First-principles data

1. reaction Ta(N(CH3)2)3(NH3)* → Ta(N(CH3)2)2(NH3)* + N(CH3)2* on N-terminated ε-TaN(10-11): rev-vdW-DF2 breaking Ta-N bond distance at the TS 3.01 Å, magnitude of the imaginary vibrational wavenumber at the saddle point, slab kept rigid 63 cm-1, net Bader charge of the adsorbate at the transition state -0.13 e, zero-point energy correction to the forward activation energy -0.04 eV